Computed values

1. Ba2YFeO6 (Fm-3m, #225): r2SCAN+U average Ba vibrational frequency ω_av 107 cm-1, average Y vibrational frequency ω_av 199 cm-1, average Fe vibrational frequency ω_av 332 cm-1, average O vibrational frequency ω_av 371 cm-1
2. KTbGeS4 (P21): r2SCAN+rVV10 average K vibrational frequency ω_av 100 cm-1, average Tb vibrational frequency ω_av 102 cm-1, average Ge vibrational frequency ω_av 218 cm-1, average S vibrational frequency ω_av 238 cm-1
3. PdAu2O4 (P4/ncc): r2SCAN first moment of the normalized phonon density of states 344 cm-1, θ_D (from mean phonon frequency) 661 K, largest phonon band gap 256 cm-1, E_ZPE 64.1 meV per atom, specific heat at constant volume at 298 K 0.238 kJ/(kg K)
4. Ag2HgGeTe2Se2 (C2, #5): r2SCAN+rVV10 first moment of the normalized phonon density of states 112 cm-1, θ_D (from mean phonon frequency) 214 K, largest phonon band gap 31 cm-1, E_ZPE 20.8 meV per atom, specific heat at constant volume at 298 K 0.214 kJ/(kg K)